Calculated properties

CaMg3 (space group P63/mmc) | DFT-r2SCAN | unit cell dimension a 6.846 angstrom | unit-cell parameter c 5.295 angstrom
zirconium ditelluride (space group #12), Br incorporated on the Te sublattice, 1/24 substitution | r2SCAN+D3(BJ) | unit cell dimension a 6.887 angstrom | b 3.981 angstrom | unit-cell parameter c 7.319 angstrom | average of the 3 shortest interatomic distances from the doping site 2.870 angstrom | relative change in mean atomic volume -0.662 %
YSc<sub>2</sub>N<sub>3</sub> (yttrium scandium nitride) (space group #59), Al incorporated on the Sc sublattice (site 1 of 2), 1/8 substitution | DFT-r2SCAN | unit cell dimension a 3.237 angstrom | b 4.651 angstrom | unit-cell parameter c 9.772 angstrom | average of the 6 shortest interatomic distances from the doping site 2.215 angstrom | relative change in mean atomic volume -1.828 %
intermetallic Ti<sub>2</sub>Nb<sub>2</sub>In (space group #12) | DFT-r2SCAN | unit cell dimension a 14.08 angstrom | b 4.470 angstrom | unit-cell parameter c 2.919 angstrom | density 7.182 g/cm^3 | average nearest-neighbor distance ⟨d<sub>NN</sub>⟩ 2.774 angstrom | lattice angle β of the conventional cell 94.28 °
intermetallic VNiPd<sub>6</sub> (space group #123) | DFT-PBEsol | unit cell dimension a 5.392 angstrom | unit-cell parameter c 3.793 angstrom | density 11.26 g/cm^3 | average nearest-neighbor distance ⟨d<sub>NN</sub>⟩ 2.681 angstrom | average nearest-neighbor distance around Ni (CN = 12) 2.699 angstrom
intermetallic UPdIn (space group #189) | DFT-PBEsol | unit cell dimension a 7.163 angstrom | unit-cell parameter c 4.223 angstrom | density 12.19 g/cm^3 | average nearest-neighbor distance ⟨d<sub>NN</sub>⟩ 2.835 angstrom | average nearest-neighbor distance around Pd (CN = 9) 2.896 angstrom; vs measured: a = 7.421 Å (Fe2P type)
Cs2TaBr6 (space group P-3m1) | DFT-r2SCAN | unit cell dimension a 7.579 angstrom | unit-cell parameter c 6.370 angstrom | density 4.853 g/cm^3 | average nearest-neighbor distance ⟨d<sub>NN</sub>⟩ 2.841 angstrom | shortest interatomic distance 2.569 angstrom
ordered Ga<sub>0.625</sub>Al<sub>0.375</sub>Sb (space group #38) | DFT-r2SCAN | unit cell dimension a 4.354 angstrom | b 17.39 angstrom | unit-cell parameter c 12.29 angstrom
Ge<sub>3</sub>Si<sub>8</sub>C (space group #156), Sn incorporated on the Si sublattice (site 5 of 8), 1/32 substitution | DFT-r2SCAN | unit cell dimension a 3.797 angstrom | unit-cell parameter c 18.67 angstrom | average of the 4 shortest interatomic distances from the doping site 2.513 angstrom | relative change in mean atomic volume 1.354 %
Al<sub>2</sub>Cu<sub>2</sub>STe<sub>3</sub> (space group #5), P incorporated on the S sublattice, 1/4 substitution | DFT-r2SCAN | unit cell dimension a 13.02 angstrom | b 5.836 angstrom | unit-cell parameter c 5.844 angstrom | average of the 4 shortest interatomic distances from the doping site 2.281 angstrom | relative change in mean atomic volume 0.161 %
Y<sub>3</sub>BiO<sub>3</sub> (yttrium bismuth oxide) (space group #2) | DFT-r2SCAN | unit cell dimension a 3.904 angstrom | b 6.836 angstrom | unit-cell parameter c 10.54 angstrom
wurtzite indium phosphide, Li incorporated on the In sublattice, 1/18 substitution | DFT-r2SCAN | unit cell dimension a 4.143 angstrom | unit-cell parameter c 6.852 angstrom | average of the 4 shortest interatomic distances from the doping site 2.476 angstrom | relative change in mean atomic volume -0.952 %
TaWS2Se2 (space group R3m), As substituting for S (next to 3 W), 5.56% As | r2SCAN+D3(BJ) | unit cell dimension a 3.318 angstrom | unit-cell parameter c 37.57 angstrom | average of the 3 shortest interatomic distances from the doping site 2.537 angstrom | relative change in mean atomic volume 0.146 %
ordered Hg<sub>0.375</sub>Zn<sub>0.625</sub>Te (space group #8) | DFT-r2SCAN | unit cell dimension a 15.38 angstrom | b 8.886 angstrom | unit-cell parameter c 7.703 angstrom
CuAl2-type iron distannide | DFT-r2SCAN (remark: not the ground state) | unit cell dimension a 6.614 angstrom | unit-cell parameter c 5.302 angstrom; vs measured: a = 6.539, c = 5.311 Å (CuAl2 type)
InZnNO (space group #26), Sn incorporated on the In sublattice, 1/8 substitution | DFT-r2SCAN | unit cell dimension a 3.456 angstrom | b 5.814 angstrom | unit-cell parameter c 5.475 angstrom | average of the 4 shortest interatomic distances from the doping site 2.053 angstrom | relative change in mean atomic volume 0.584 %
HgCdSeTe (space group #3), Zn incorporated on the Hg sublattice (next to 2 Se and 2 Te), 1/6 substitution | DFT-r2SCAN | unit cell dimension a 7.534 angstrom | b 4.422 angstrom | unit-cell parameter c 10.13 angstrom | average of the 4 shortest interatomic distances from the doping site 2.612 angstrom | relative change in mean atomic volume -1.680 %
V12AuSi3 (space group Pmmm), Mn substituting for V (site 4 of 5), 1 in 24 | DFT-r2SCAN | unit cell dimension a 4.707 angstrom | b 4.708 angstrom | unit-cell parameter c 9.411 angstrom | average of the 14 shortest interatomic distances from the doping site 2.717 angstrom | relative change in mean atomic volume -0.832 %
hexagonal-diamond germanium, substitutional Br, 1/48 substitution | DFT-r2SCAN | unit cell dimension a 4.030 angstrom | unit-cell parameter c 6.630 angstrom | average of the 4 shortest interatomic distances from the doping site 2.806 angstrom | relative change in mean atomic volume 2.348 %
yttrium fluoroselenide (space group #129) | DFT-r2SCAN | unit cell dimension a 3.874 angstrom | unit-cell parameter c 7.079 angstrom
CaAg2Se2 (space group P-3m1), Sr substituting for Ca, 1 in 6 | DFT-r2SCAN | unit cell dimension a 4.354 angstrom | unit-cell parameter c 7.148 angstrom | average of the 6 shortest interatomic distances from the doping site 3.070 angstrom | relative change in mean atomic volume 1.196 %
Cd2InSbO6 (space group R3), Zn substituting for Cd (3-fold site), 1 in 6 | DFT-r2SCAN | unit cell dimension a 5.506 angstrom | unit-cell parameter c 14.20 angstrom | average of the 3 shortest interatomic distances from the doping site 2.058 angstrom | relative change in mean atomic volume -1.339 %
intermetallic Nb<sub>2</sub>FeGa<sub>3</sub> (space group #194) | DFT-PBEsol | unit cell dimension a 5.028 angstrom | unit-cell parameter c 7.845 angstrom | density 8.717 g/cm^3 | average nearest-neighbor distance ⟨d<sub>NN</sub>⟩ 2.588 angstrom | shortest interatomic distance 2.447 angstrom
Ba<sub>2</sub>WO<sub>5</sub> (barium tungsten oxide) (space group #62), Ti incorporated on the W sublattice, 1/4 substitution | DFT-r2SCAN | unit cell dimension a 7.493 angstrom | b 5.760 angstrom | unit-cell parameter c 11.42 angstrom | average of the 6 shortest interatomic distances from the doping site 1.988 angstrom | relative change in mean atomic volume 0.421 %